Simulation summary

α-AlF$_3$ (01$\bar{1}$2) surface with one additional AlF$_3$ unit on it, reaction Al(hfac)2* + F* → AlF(hfac)2(g) at the added Al atom (originally bonded to 5 F), 1.92 nm² slab cell; ωB97M-V//r²SCAN+rVV10 (remark: not checked against measurements; crowded by its periodic images); energy change on desorption of the etch product: 3.78 eV
amorphous HfO2 with 6.7 F per nm², reaction Hf(Me2amd)2* + 2 F* → Hf vacancy + HfF2(Me2amd)2(g) (Me2amd = N,N'-dimethylacetamidinate) at a top Hf atom (originally bonded to 5 F and 1 O), 1.19 nm² cell; RPBE//r²SCAN+rVV10 (remark: not checked against measurements; a state may be metastable; crowded by its periodic images; one patch of a glass that a learned potential made; the surface is metastable, as it has a lower form); energy change on desorption of the etch product: 0.76 eV
fluorinated α-Al2O3(0001), with 10.2 F per nm², reaction AlBr* + 2 F* → Al vacancy + AlF2Br(g) at a top Al atom (originally bonded to 3 F and 3 O), in a rebuilt form of the surface, 1.37 nm² cell; ωB97M-V//r²SCAN+rVV10 (remark: not checked against measurements; the starting site has a lower form; the surface has many rebuilt forms, and lower ones may exist); energy change on desorption of the etch product: 4.55 eV